Computed values

Formula & Symmetry & Case & Method & Remark & Result \\
\hline
α-quartz O$_2$Si & - & interstitial Fe atom, charge +2, spin 2, about C1 symmetry, nucleus: O with 2 Si at 1.64 to 1.66 Å, 2.46 Å from the atom with the most spin & PBEsol on HSE06 geometries & - & isotropic hyperfine parameter a for ¹⁷O -6.43 MHz; oxygen-17 anisotropic hyperfine constant b, defined by A∥ = a + 2b -1.94 MHz; ¹⁷O quadrupole coupling constant -4.55 MHz; Voronoi atomic spin population ρ 0.037 electrons \\
monoclinic HfO$_2$ & - & Cr dopant on a Hf site, charge -1, spin 3/2, about C1 symmetry, nucleus: O with 1 Cr at 1.94 Å and 2 Hf at 2.04 to 2.05 Å, 1.94 Å from the atom with the most spin & r²SCAN on HSE06 geometries & in a test radical the isotropic part was over 25% off the all-electron value & isotropic hyperfine parameter a for ¹⁷O 0.93 MHz; oxygen-17 anisotropic hyperfine constant b, defined by A∥ = a + 2b 1.80 MHz \\
N$_2$OSi$_2$ & Cmc2$_1$ & oxygen–silicon divacancy, charge -1, spin 1/2, about C1 symmetry, nucleus: O with 2 Si at 1.61 to 1.63 Å, 2.79 Å from the atom with the most spin & hybrid DFT (HSE06) & - & isotropic hyperfine parameter a for ¹⁷O 3.10 MHz; oxygen-17 anisotropic hyperfine constant b, defined by A∥ = a + 2b -0.26 MHz; ¹⁷O quadrupole coupling constant -5.45 MHz; electric field gradient asymmetry parameter 0.08; Voronoi atomic spin population ρ -0.001 electrons \\
monoclinic O$_2$Zr & P2$_1$/c & C dopant on an O site, charge -1, spin 1/2, on the O site with 4 Zr at a mean 2.21 Å, about C1 symmetry, nucleus: O with 4 Zr at 2.16 to 2.25 Å, 2.69 Å from the atom with the most spin & hybrid DFT (HSE06) & this charge is never the stable one & isotropic hyperfine parameter a for ¹⁷O -9.01 MHz; oxygen-17 anisotropic hyperfine constant b, defined by A∥ = a + 2b -4.99 MHz; ¹⁷O quadrupole coupling constant -0.74 MHz; electric field gradient asymmetry parameter 0.23; Voronoi atomic spin population ρ 0.031 electrons; l = 0 projected spin population in the atom's PAW sphere 0.001 electrons \\
α-Al$_2$O$_3$ & - & In dopant on an Al site, charge -1, spin 1/2, about C3 symmetry, nucleus: O with 3 Al at 1.82 to 1.93 Å and 1 In at 2.34 Å, 2.34 Å from the atom with the most spin, mean of 3 alike & r²SCAN on HSE06 geometries & this charge is never the stable one; in a test radical the isotropic part was over 25% off the all-electron value & isotropic hyperfine parameter a for ¹⁷O -33.2 MHz; oxygen-17 anisotropic hyperfine constant b, defined by A∥ = a + 2b -3.13 MHz \\
InGaZnO4 & P2/m & Li on Zn's site, Ga and Zn ordered in rows, charge 0, spin 1/2, about C1 symmetry, nucleus: O with 2 Ga at 1.86 to 2.12 Å and 2 Zn at 2.03 to 2.04 Å, 2.64 Å from the atom with the most spin & hybrid DFT (HSE06) & - & isotropic hyperfine parameter a for ¹⁷O -5.70 MHz; oxygen-17 anisotropic hyperfine constant b, defined by A∥ = a + 2b -9.71 MHz; ¹⁷O quadrupole coupling constant -2.72 MHz; electric field gradient asymmetry parameter 0.41; Voronoi atomic spin population ρ 0.051 electrons; l = 0 projected spin population in the atom's PAW sphere 0.001 electrons \\